Calculated properties

Sn₄ZnSe₅ in I4/mmm, at 3 gigapascals / r2SCAN meta-GGA / change in cell volume -7.398 %
WC-type TaN, ε_[0001] = +1.2%, uniaxial / DFT (PBEsol) (remark: without LO-TO splitting) / highest-frequency Γ mode without LO–TO splitting 537 cm⁻¹
ZrGeO₄ in I4̄m2, at 8 gigapascals / DFT (PBEsol) / lattice parameter a 3.771 Å / c lattice constant 10.09 Å / D_calc 5.272 g/cm³ / mean nearest-neighbor separation 1.905 Å / minimum first-shell distance around O 1.866 Å / distance from oxygen to the furthest atom in its first coordination sphere 2.414 Å
HfO2 in Pbca / HSE06@PBE / computed band gap Eg 5.81 eV; vs experiment: HfO2 (phase not stated): band gap 6.0 eV
TiWSi₄ in Amm2, -0.8% (001) biaxial strain / DFT (PBE) / cell volume per atom 14.0 Å^3/atom
InP in R3̄m / DFT (PBE) / Debye temperature derived from elastic moduli 284.1 K; vs experiment: InP (zincblende, F-43m): Debye temperature 321 K (0 K)
ordered W₀.₅Mo₁.₅N in C2/m / r2SCAN meta-GGA / DOS within ~0.4 eV of EF 0.542 states/eV per atom
Y3GaP4 in Pm-3m / r2SCAN meta-GGA / bulk modulus B 86 GPa
AlBAs₂ in R3m, with the lattice vectors of AlBP₂ / r2SCAN meta-GGA / softest optical mode frequency at q = 0 (negative if unstable) 75.30 cm⁻¹
Hg3Zn5S8 in Pm, +3% uniaxial strain along [010], other dimensions held / DFT-LDA / conduction-band effective mass 0.10 m_0
wurtzite CdS / DFT (PBEsol) / softest optical mode frequency at q = 0 (negative if unstable) 41.76 cm⁻¹
SrCaSTe in R3m / MACE-MPA-0 (machine-learned potential) / formation energy -1.89 eV/atom